First-principles data

Compound	Case	Theory	Conduction band minimum below the vacuum level [eV]
PtS2	sheet	DFT-r2SCAN	4.63
HgPbSe2	2D slab, +1.5% biaxial strain in its plane	PBEsol+D3	5.40